Computed values

hybrid DFT (HSE06) run on Ba2AuO2Br (R-3m), neutral Au-on-Br antisite, 24-atom cell finished: average nearest-neighbor outward relaxation at the defect site = 0.003 angstrom, displacement d_max of the most displaced host atom = 0.009 angstrom
DFT (r2SCAN) run on Hf3Zr2CN4 (R3m), neutral Hf vacancy (site 2 of 3), 30-atom cell finished: average nearest-neighbor outward relaxation at the defect site = 0.112 angstrom, displacement d_max of the most displaced host atom = 0.130 angstrom
DFT (r2SCAN) run on monoclinic Zr4Nb2C3N3 (C2/m), neutral C antisite on the N site (site 1 of 2), calculated in a cell of 36 atoms finished: average nearest-neighbor outward relaxation at the defect site = -0.026 angstrom, displacement d_max of the most displaced host atom = 0.082 angstrom
DFT (r2SCAN) run on cubic Ba2LuSbO6 (Fm-3m), neutral vacant Sb site, calculated in a cell of 40 atoms finished: average nearest-neighbor outward relaxation at the defect site = 0.152 angstrom, displacement d_max of the most displaced host atom = 0.152 angstrom